Calculated properties

| Formula | Space group | System | Method | Remark | Result | measured |
|---|---|---|---|---|---|---|
| Al3AsP2 | Cc, No. 9 | - | MACE-MPA-0 (machine-learned potential) | - | longitudinal speed of sound in a polycrystal 7.324 km/s; transverse speed of sound in a polycrystal 3.893 km/s; elastic Debye temperature 465.8 K | - |
| AlAs6B3Ga2 | P1, No. 1 | - | HSE06 | - | calculated widest gap near the Fermi level 1.069 eV; calculated gap between filled and empty levels 1.069 eV | - |
| MAX-phase CGaV2 | - | (10-10) surface plane, 5.0 Å thick | r²SCAN | - | mean distance to the nearest neighbour 2.153 Å; distance between the film's outermost nuclei 6.222 Å; shortest distance between two atoms 1.985 Å | - |
| C2Hf4MoN4Nb | P1, No. 1 | - | GGA-PBEsol | - | formation energy -1.23 eV/atom | - |
| BaCuZn2 | R3m | (11-20) surface, 4.3 Å film | r²SCAN | - | density of states within about 0.2 eV of the Fermi level 0.852 states/eV per atom | - |
| Cr6Ta7 | - | film with its surfaces parallel to the (10-11) planes, film thickness ~8 Å | GGA-PBEsol | - | work function 4.21 eV | - |
| AlAs6Ga3In2 | P-4m2, No. 115 | substitutional mercury impurity at the gallium site (site 2 of 2), substituted fraction x = 1/6 | MACE-MPA-0 (machine-learned potential) | - | substitution energy 1.06 eV | - |
| PbRb2S4Th | P2/m, No. 10 | - | MACE-MPA-0 (machine-learned potential) | - | shear modulus (Hill average) 18.48 GPa; Young's modulus (Hill average) 46.76 GPa; Poisson's ratio (Hill average) 0.265 | - |
| Co3Nb | - | film with its surfaces parallel to the (0001) planes, thickness ≈ 14 Å, Rh substituted for the outermost Co | GGA-PBEsol | - | mean distance to the nearest neighbour 2.480 Å; height between the outermost atoms 12.57 Å | - |
| LaRh4Sc5 | P4/mmm, No. 123 | (110) surface plane, 9.1 Å thick | r²SCAN | - | density of states within about 0.2 eV of the Fermi level 0.766 states/eV per atom | - |
| VNbCSn | P-6m2 | (11-20) surface, 7.9 Å film | r²SCAN | - | work function 3.98 eV | - |
| Rh8VW3 | C2/m, No. 12 | - | HSE06 | - | calculated band gap 0.00 eV | - |
| SbSe | C2/m, No. 12 | neutral selenium self-interstitial, 36-atom supercell | mBEEF | - | calculated gap between filled and empty levels 0.000 eV | - |
| GaIn3S2Se2 | P3m1, No. 156 | substitutional tin impurity at the indium site (site 4 of 6), substituted fraction x = 1/18 | HSE06+D3(BJ) | doubtful | net spin moment of the cell 1 μB | - |
| Hf3MnN | Cmcm | (110) surface, 12.4 Å film | HISS | - | largest spin moment on one atom 4.410 μB | - |
| perovskite zinc metagermanate | Pnma, No. 62 | substitutional indium impurity at the zinc site, substituted fraction x = 1/8 | SevenNet-l3i5 (machine-learned potential) | - | substitution energy 0.24 eV | - |
| Ca2Cu4PSi3 | P4mm, No. 99 | substitutional selenium impurity at the phosphorus site, substituted fraction x = 1/4 | r²SCAN | - | substitution energy 0.12 eV | - |
| GeSeSnTe | R3m, No. 160 | - | LDA | doubtful: it includes the strain energy of another functional's geometry | formation energy -0.22 eV/atom | - |
| I6Na2SbTl | R3, No. 146 | neutral iodine vacancy (site 2 of 2), 30-atom supercell, referenced to the pure elements | AM05 | doubtful: it includes the strain energy of another functional's geometry | formation energy 1.77 eV | - |
| Au2RhSc3 | P4/mmm, No. 123 | (110) surface plane, 9.3 Å thick | vdW-DF3-opt2 | - | work function 3.89 eV | - |
| IrTa4W3 | Pmmm, No. 47 | - | LDA | - | density of states within about 0.4 eV of the Fermi level 0.541 states/eV per atom | - |
| Au8Hf3Sc3 | Amm2, No. 38 | - | PET-OMAD-S (machine-learned potential) | - | transverse speed of sound in a polycrystal 1.946 km/s; elastic Debye temperature 245.0 K | - |
| Bi2O2Se | C2/c | (100) surface, 8.3 Å film | r2SCAN+D4 | - | ionization potential 4.67 eV | Bi2O2Se (I4/mmm): ionisation energy 5.1 eV (n-type, valence band level) |
| Ba2Cu2S5Th | C2/m, No. 12 | (010) surface plane, 4.1 Å thick | GGA-PBEsol | - | electron affinity 2.28 eV | - |
| Ni4PtU | R3m, No. 160 | - | rVV10 | - | density of states within about 0.4 eV of the Fermi level 1.488 states/eV per atom; energy of mixing from UPt5 and UNi5 in the F-43m structure 7.424 meV/atom | - |
| GaIn4N5 | R3m, No. 160 | neutral nitrogen vacancy (site 1 of 5), 30-atom supercell, referenced to the pure elements | LDA | doubtful: it includes the strain energy of another functional's geometry | formation energy 1.94 eV | - |
| CRhV2 | P6_3/mmc, No. 194 | (11-20) surface plane, 5.7 Å thick | PBEsol+DMFT | - | largest lasting moment of a d shell in the paramagnet 0.379 μB; largest instantaneous moment of a d shell 1.875 μB; mass enhancement of the quasiparticles 1.315 | - |
| CuSc3 | Immm, No. 71 | neutral copper self-interstitial, 36-atom supercell | SG4 | - | density of states within about 0.4 eV of the Fermi level 1.192 states/eV per atom | - |
| Pt2Te3 | C2/m | - | r²SCAN | - | density of states within about 0.4 eV of the Fermi level 0.280 states/eV per atom | - |
| Ca2CdAsSb | Cmc21 | (100) surface, 8.8 Å film | GGA-PBEsol | - | electron affinity 3.10 eV | - |
| zinc-blende BeS | F-43m | Co substituting for Be, 1 in 27 | PBEsol+SOC | - | net spin moment of the cell 2.998 μB; largest spin moment on one atom 2.148 μB; largest orbital moment on one atom, in size 0.139 μB | - |
| GeIr | Pnma, No. 62 | (100) surface plane, 11.1 Å thick | HISS+SOC | doubtful: it includes the strain energy of another functional's geometry | surface energy 2.44 J/m2 | - |